Simulation summary

PBE predicts that calcium selenate (CaSeO4) (#88) has a mean high-frequency relative permittivity of 3.312, a n_avg (long-wavelength limit, mean over directions) of 1.820 and a birefringence (ne − no) of -0.030.
PBEsol gives BeCd2SSe2 (#44) (remark: doubtful) a mean high-frequency relative permittivity of 7.011 and a n_avg (long-wavelength limit, mean over directions) of 2.648.
AM05 predicts that Cs2KScH6 (#225) has a mean high-frequency relative permittivity of 3.287.
PBE predicts that Ca4SbAsSe (#156) (remark: doubtful) has a mean high-frequency relative permittivity of 7.295.